Formula & Space group & Case & Method & Remark & Result \\
\hline
interstitial H in amorphous In2O3 (in cells of 150 atoms) & - & charge +1, as a hydroxyl whose O is bonded to In at 2.20 Å, In at 2.24 Å, In at 2.33 Å, with the next O 2.14 Å from H & r²SCAN & a learned potential made the glass; this method's wavenumbers just missed their lab check & ω(O-H), harmonic stretch 3506 cm^-1; O–H bond length 0.979 Å; Bader charge of H 0.60 e \\
gaseous AsH2(iPr) & - & name: isopropylarsine & G0W0@ωB97X-D3(BJ)//ωB97X-D3(BJ) & - & E_B of occupied level 1 (numbered from the HOMO, degenerate levels grouped) 9.4 eV; E_B of occupied level 2 (numbered from the HOMO, degenerate levels grouped) 11.1 eV; E_B of occupied level 3 (numbered from the HOMO, degenerate levels grouped) 12.2 eV; E_B of occupied level 4 (numbered from the HOMO, degenerate levels grouped) 12.5 eV; E_B of occupied level 5 (numbered from the HOMO, degenerate levels grouped) 12.8 eV; E_B of occupied level 6 (numbered from the HOMO, degenerate levels grouped) 13.9 eV \\
In-Ga-O in the amorphous phase (In:Ga at. ratio 1:2) & - & O atom (bonded to 1 In and 2 Ga; 2.85 Å from the defect) at an O vacancy holding one H (charge -1; as H on metal; the missing O was bonded to 1 In and 3 Ga; nearest metals Ga at 1.7 Å, Ga at 1.9 Å, Ga at 2.2 Å, In at 2.5 Å and Ga at 3.4 Å) & HSE06 on r2SCAN geometries & such values missed their lab check; a learned potential made the glass; it may ionize in a larger cell; metals trap two of the electrons, and in HSE06 such forms are almost never as stable as charge +1 & C_Q(¹⁷O) 5.12 MHz \\
gas-phase reaction Al(CH3)2I + HI → Al(CH3)I2 + CH4 & - & - & PW6B95-D3(BJ)//ωB97X-D3(BJ) & the same calculation in ωB97M-V missed its lab check on activation energies & Δ‡H at 298 K (singlet PES, referenced to separated reactants) 6.8 kJ/mol \\
4H-silicon carbide & - & complex of substitutional chlorine on the carbon site and substitutional vanadium on the silicon site, 4H polytype, charge +1, spin 3/2, on the quasi-cubic site of C and the quasi-cubic site of Si, about Cs symmetry, nucleus: C with 4 Si at 1.87 to 1.89 Å, 5.9 Å from the atom with the most spin & r2SCAN on HSE06 geometries & - & integrated spin magnetization in the atom's Voronoi volume 0.027 electrons \\
wurtzite AlN & P63mc & Zr on Al's site next to interstitial N, charge -1, spin 1/2, about C1 symmetry, nucleus: Zr with 5 N at 2.04 to 2.13 Å, part of the defect, 2.04 Å from the atom with the most spin & r2SCAN on HSE06 geometries & this charge is never the stable one; the isotropic part is numerically unsure by about 3 MHz; the isotropic part lacks core polarization; in a test radical the isotropic part was over 25% off the all-electron value & ⁹¹Zr Fermi contact term A_iso 19.3 MHz \\
clean GaP(110) surface & - & etch step (*Br)2(*PH)GaBr → the surface without it + GaBr3(g) (GaBr3 leaving; once the site has reacted with 3 HBr), 1.25 nm² cell & rev-vdW-DF2//r2SCAN+rVV10 & not checked against measurements; no saddle was found & kinetic barrier 1.37 eV \\
monoclinic HfO2 & P21/c & Ir on Hf's site, charge -2, spin 1/2, about C1 symmetry, nucleus: Ir with 4 O at 1.93 to 2.08 Å and 1 Hf at 2.85 Å, part of the defect and with the most spin & r2SCAN on HSE06 geometries & this charge is never the stable one & integrated spin magnetization in the atom's Voronoi volume 0.804 electrons \\